ZrRuN2(11-20) in #166, 9.9 Å film
functional: DFT-PBEsol
work function φ: 4.07 eV

Re3Co, (10-10)-cut slab, about 9 Å thick
functional: WC
work function φ: 4.55 eV

Mg3Au(0001) in #194, 4.2 Å film
functional: DFT-PBEsol
work function φ: 3.03 eV

W2MoReSe4S4, ultrathin sheet
functional: DFT (r2SCAN)
work function φ: 3.90 eV

geversite (PtSb2), (0 0 1) slab, 9.8 Å film
functional: DFT (r2SCAN)
work function φ: 4.78 eV

IrO2, (100)-cut slab, about 11 Å thick
functional: DFT-PBE
work function φ: 6.17 eV

GaAl(0 1 0) in #8, 8.9 Å film
functional: DFT-PBE
work function φ: 3.86 eV

NbWS4, P substituting for S (next to 1 Nb and 2 W) in a sheet, 12.5% P
functional: DFT (r2SCAN)
remark: doubtful
work function φ: 5.99 eV